{"formula": "KRhSeS", "sg": "C2/m", "xc": "HSE06", "Debye characteristic temperature from elastic data [K]": 322.1}
{"formula": "La8P4Se3", "sg": "C2/m", "xc": "PET-OMat-S (machine-learned potential)", "Debye characteristic temperature from elastic data [K]": 261.9}